Computed values

monoclinic P21/c Hf0.5Zr0.5O2 co-doped with Gd (12.5%) and Nb (12.5%) on the cation sublattice, zero pressure, one Hf12Zr12Gd4Nb4O64 SQS by LDA (remark: not checked against measurements) => energy above the polar orthorhombic phase (Pca2_1) -21.5 meV per formula unit
tetragonal (P42/nmc) Hf0.5Zr0.5O2 with Mn on 9.38% of the cation sites and compensating vacancies on 4.69% of the O sites, stress-free, one quasi-random Zr15Hf14Mn3O61 cell by HSE06 on r²SCAN+rVV10 geometries (remark: the same calculation in r2SCAN+rVV10 missed its lab check; the tetragonal cell is distorted, and is tetragonal only on average; an electronic state is unsure) => energy above the polar orthorhombic phase (Pca2_1) -30.1 meV per formula unit
gallium and niobium co-doped tetragonal-phase ZrO2 (P42/nmc), at 6.25% and 6.25% of cation sites, respectively, zero pressure, one Zr28Ga2Nb2O64 SQS by r2SCAN (remark: the same calculation in r2SCAN+rVV10 missed its lab check) => energy above the polar orthorhombic phase (Pca2_1) 0.1 meV per formula unit
antipolar orthorhombic (Pbca) Hf0.5Zr0.5O2 with Mg on 9.38% of the cation sites and compensating vacancies on 4.69% of the O sites, stress-free, one quasi-random Zr15Hf14Mg3O61 cell by r2SCAN (remark: not checked against measurements) => energy above the polar orthorhombic phase (Pca2_1) -12.0 meV per formula unit
antipolar orthorhombic Hf0.5Zr0.5O2 (Pbca) with 6.25% of the cations replaced by Y and 3.12% of the anions by F, zero pressure, one Hf15Zr15Y2O62F2 SQS by HSE06 on r²SCAN+rVV10 geometries (remark: not checked against measurements) => energy above the polar orthorhombic phase (Pca2_1) -8.1 meV per formula unit
monoclinic Hf0.5Zr0.5O2, space group P21/c, doped with antimony (6.25% of cation sites) and containing 1.56% compensating oxygen vacancies, zero pressure, one Hf15Zr15Sb2O63 SQS by PBEsol (remark: not checked against measurements) => energy above the polar orthorhombic phase (Pca2_1) -39.3 meV per formula unit
tetragonal Hf0.5Zr0.5O2 in P42/nmc with Y at 6.25% of the cation sites, compensating O vacancies at 1.56% and non-compensating O vacancies at 3.12% of the O sites, zero pressure, one Hf15Zr15Y2O61 SQS by r2SCAN (remark: the same calculation in r2SCAN+rVV10 missed its lab check) => energy above the polar orthorhombic phase (Pca2_1) 9.2 meV per formula unit
tetragonal (P42/nmc) HfO2:Lu with Lu at a cation-site fraction of 6.25% and compensating V_O at an O-site fraction of 1.56%, zero pressure, one Hf30Lu2O63 SQS by PBEsol (remark: the same calculation in r2SCAN+rVV10 missed its lab check) => energy above the polar orthorhombic phase (Pca2_1) 43.1 meV per formula unit
tetragonal (P42/nmc) ZrO2 with Co on 9.38% of the cation sites and compensating vacancies on 4.69% of the O sites, stress-free, one quasi-random Zr29Co3O61 cell by HSE06 on r²SCAN+rVV10 geometries (remark: the same calculation in r2SCAN+rVV10 missed its lab check) => energy above the polar orthorhombic phase (Pca2_1) -33.3 meV per formula unit
La,Ta:HfO2, orthorhombic Pbcn, 3.12% La + 3.12% Ta on cation sites, zero pressure, one Hf30LaTaO64 SQS by r2SCAN (remark: not checked against measurements) => energy above the polar orthorhombic phase (Pca2_1) 10.5 meV per formula unit
La,Mo:HfO2, orthorhombic Pbcn, 6.25% La + 3.12% Mo on cation sites, zero pressure, one Hf29La2MoO64 SQS by PBEsol (remark: not checked against measurements) => energy above the polar orthorhombic phase (Pca2_1) 51.6 meV per formula unit
antipolar orthorhombic (Pbca) HfO2 with Mo on 12.5% of the cation sites and charge-compensating vacancies on 6.25% of the cation sites, zero pressure, one Hf26Mo4O64 SQS by PBEsol (remark: not checked against measurements) => energy above the polar orthorhombic phase (Pca2_1) 7.4 meV per formula unit